formula & symmetry & system & functional & result \\
\hline
ordered Sn0.5Ge0.25Si0.25 & No. 115 & (001) in-plane biaxial strain of +1%, no out-of-plane cell relaxation & GFN1-xTB (tight binding) & lowest q = 0 optical phonon frequency ν_opt (minus sign if imaginary) 30.49 cm^-1 \\
AuCu3-type Sn3Th & No. 221 & - & SevenNet-0 (machine-learned potential) & polycrystalline P-wave velocity 2.863 km s⁻¹; isotropic aggregate VS 1.079 km s⁻¹; elastic Debye temperature θD 121.6 K \\